- LaPdSb (space group F-43m), temperature: 300: PBEsol κL in the highest-conductivity direction (BTE, PBEsol, 300 K) 2.39 W/m-K, average lattice thermal conductivity of the isotopically pure crystal at 300 K (BTE, PBEsol) 2.41 W/m-K, 4ph share of the total scattering rate of heat-carrying phonons in a PBEsol phonon BTE calculation at 300 K 12 %, MFP above which phonons contribute half of κL at 300 K from the Boltzmann transport equation with PBEsol 14.2 nm
- HIO (space group Pnma): r2SCAN+rVV10 electric field gradient Vzz at the I site 205.00 10²¹ V/m², I quadrupolar asymmetry parameter ηQ 0.02, highest pure quadrupole resonance frequency of iodine-127 1023.1 MHz
- MnZrN2 (space group P2/c): r2SCAN theoretical lowest direct bandgap 1.04 eV
- Pt5SnGe (space group P4/mmm): PBEsol ω_log 8.8 meV, electron–phonon coupling constant times mean square phonon energy 15 meV²
- Ce2BiN2 (space group I4/mmm): r2SCAN magnetization M 0.00 μ_B/atom
- NbRuAs (space group F-43m), temperature: 300: Boltzmann equation in PET-OMat, on a structure that the potential relaxed and DFT didn't fractional contribution of the wave-like channel to κph at T = 300 K from the BTE using a machine-learning potential (MLP) 0.0 %, proportion of heat-carrying phonon scattering due to 4-phonon interactions at 300 K (Peierls-Boltzmann equation, machine-learning force field) 6 %, MLIP-BTE mean free path Λ50 at 50% thermal conductivity accumulation at 300 K 44.6 nm
- Li4Y3S5 (space group R-3m): r2SCAN+rVV10 spectral width of the transparent region above the lowest plasmon frequency 1.32 eV, photon-energy span of the hyperbolic band 1.41 eV, C* value in CIELAB colour space 32, L* 70, CIELAB a* -23, CIE b* 22
- Li3Sc(BO3)2 (space group C2): PBEsol formation enthalpy -2.61 eV per atom
- RaPdAs2 (space group Cmcm): isotropic Eliashberg theory in PBEsol superconducting transition temperature from isotropic Eliashberg theory 0.5 K
- Hg2MoO4·H2O (space group P1): r2SCAN cell volume per atom 17.2 Å³ per atom
- Cu3Se2S (space group Amm2): r2SCAN theoretical density 5.68 g/cm3, decomposition energy (negative if stable) -16 meV atom⁻¹, cohesive energy per atom 3.52 eV per atom, total DOS at the Fermi energy 0.31 per eV per atom
- AgBa2PF2 (space group P6_3/mmc): r2SCAN cell volume per atom 23.1 Å³ per atom
- monoclinic gallium(III) selenide: r2SCAN electron effective mass m* 0.20 m_e
- LiAl2VN4 (space group Pmn2_1): HSE06 theoretical lowest direct bandgap 3.84 eV
- BaAlSi3 (space group I4mm): r2SCAN flat-surface solar absorptance 39 %, plasmonic quality factor −ε1/ε2 at 300 nm 0.75, optical reflectance for 300 nm light 64 %, light transmittance τv of a layer of thickness 10 nm under daylight illumination 22 %, ΔR between polarizations at 300 nm 14 points, ratio of the second-largest to the largest principal plasma energy 1
- KPt2 (space group Pmma), wavelength: 633, thickness: 10: PBEsol, from the optical spectrum plasma frequency ωp of the free electrons 6.33 eV
- Li4FeSb2 (space group P4_122): HSE06 Eg (HSE06) 0.78 eV
- Mg2ZnAs2 (space group P4_2/nmc): HSE06 cell volume per atom 22.4 Å³ per atom
- YAlC (space group Cmcm): r2SCAN maximum phonon frequency ω_max at the Gamma point (no NAC) 779 1/cm, wavenumber of the softest optical phonon 100 1/cm, phonon ω_rms 328 1/cm
- PSeCl9 (space group Ima2): r2SCAN+D4 theoretical density 2.45 g/cm3, decomposition energy (negative if stable) -16 meV atom⁻¹
- YPt2 (space group Cmcm): r2SCAN theoretical energy band gap 0.00 eV [expt.: YPt2 (C15, Fd-3m): band gap = 0 eV (a metal, no gap)]
- YbPdAl (space group Pnma): r2SCAN formation enthalpy -0.85 eV per atom
- Cs2CdTiSe4 (space group Imm2): r2SCAN with independent particles and HSE06's gap, at long wavelengths static birefringence Δn (IPA) 0.103, static refractive index in the independent-particle approximation 2.11
- CdSn2Br6 (space group C2/m): HSE06 theoretical lowest direct bandgap 3.49 eV
- Lu2Au (space group Pnma): r2SCAN theoretical density 12.51 g/cm3, decomposition energy (negative if stable) -86 meV atom⁻¹, cohesive energy per atom 4.74 eV per atom, total DOS at the Fermi energy 0.53 per eV per atom
- Mg3Ga2As4 (space group C2): r2SCAN+rVV10 electron effective mass m* 0.18 m_e
- LiUSiO5 (space group Cc): PBEsol+U electronic part of the relative permittivity (εel) 3.55, lowest optical phonon frequency at Γ 80 1/cm, highest zone-centre phonon wavenumber with the longitudinal-optical (LO) correction 1022 1/cm
- Pt2NiGe (space group I4/mcm): PBE theoretical density 15.09 g/cm3, decomposition energy (negative if stable) 35 meV atom⁻¹, cohesive energy per atom 5.19 eV per atom, total DOS at the Fermi energy 0.29 per eV per atom
- platinum monoboride (space group P-3m1): r2SCAN formation enthalpy -0.20 eV per atom
- CaHgOCl2 (space group C2/m): r2SCAN+rVV10 cell volume per atom 21.8 Å³ per atom
- Cs2Nb3TcO12 (space group R3m), no spin: r2SCAN formation enthalpy -2.48 eV per atom
- thulium oxyiodide (space group P4/nmm): vdW-DF-cx theoretical density 7.71 g/cm3, decomposition energy (negative if stable) -132 meV atom⁻¹